Formula & Space group & System & Method & Remark & Surface energy per unit area [J m⁻²] \\
\hline
tetragonal CaO6SrTi2 & #121 & (100) facet, 8.1 Å film & PBEsol & - & 1.07 \\
tetragonal Al2NiTi & #123 & (110) facet, 4.0 Å film & MACE-MPA-0 (machine-learned potential) & - & 1.66 \\
tetragonal AuPdPtTi & #119 & (100) facet, 7.9 Å film & r2SCAN & - & 2.05 \\
tetragonal CaMgY2 & #123 & (110) facet, 7.9 Å film & vdW-DF3-opt2 & doubtful: it includes the strain energy of another functional's geometry & 0.89 \\
Ir4Ni & I4/m & (100) surface, 6.0 Å film & vdW-DF3-opt2 & doubtful: it includes the strain energy of another functional's geometry & 3.59 \\
monoclinic Au2Cu4Pt3 & #12 & (100) facet, 12.0 Å film & PET-MAD-S 1.6 (machine-learned potential) & - & 1.69 \\
orthorhombic SiV5 & #65 & (100) facet, 8.1 Å film & HSE06 & doubtful: it includes the strain energy of another functional's geometry & 2.74 \\
rhombohedral Co2NiV & #166 & (0001) facet, 17.9 Å film & r2SCAN & doubtful & 2.69 \\
orthorhombic CaGa5PdPt & #44 & (100) facet, 9.8 Å film & r2SCAN & - & 1.00 \\
TaNb9 & P4/mmm & (101) surface, 12.8 Å film & MACE-MPA-0 (machine-learned potential) & - & 2.26 \\
cubic NbSi & #198 & (001) facet, 10.0 Å film & r2SCAN+rVV10 & - & 2.25 \\
La2ZnPtO6 & P21/c & (010) surface, 8.6 Å film & r2SCAN & - & 1.49 \\
tetragonal Cu4Sn2Sr & #140 & (101) facet, 11.2 Å film & HSE06 & doubtful: it includes the strain energy of another functional's geometry & 0.94 \\
rhombohedral Bi2HgSn & #166 & (11-20) facet, 8.8 Å film & PBEsol & - & 0.45 \\
Ta5WC6 & C2/m & (110) surface, 8.9 Å film & PBEsol & - & 2.65 \\
Ru2Co & P-6m2 & (11-20) surface, 4.0 Å film & PBEsol & - & 3.33 \\
orthorhombic GeNi5 & #65 & (010) facet, 15.5 Å film & HSE06 & doubtful: it includes the strain energy of another functional's geometry & 2.21 \\
hexagonal Ag6CaSr2 & #191 & (10-10) facet, 7.1 Å film & r2SCAN & - & 0.78 \\
monoclinic AuFeSb4 & #10 & (110) facet, 12.5 Å film & PBEsol & - & 0.61 \\
orthorhombic Cd4S4TeZn & #44 & (010) facet, 8.3 Å film & r2SCAN & - & 0.38 \\
tetragonal CdMg2N2 & #139 & (110) facet, 6.6 Å film & HSE06 & doubtful: it includes the strain energy of another functional's geometry & 0.52 \\
trigonal Ba2MnSe6Ti & #164 & (10-10) facet, 12.0 Å film & HSE06 & not the ground state; doubtful: it includes the strain energy of another functional's geometry & 0.19 \\
tetragonal C4Ta2TiW & #119 & (100) facet, 8.8 Å film & PET-MAD-S 1.6 (machine-learned potential) & - & 1.31 \\
tetragonal GePt8 & #139 & (100) facet, 8.3 Å film & PBEsol & - & 1.94 \\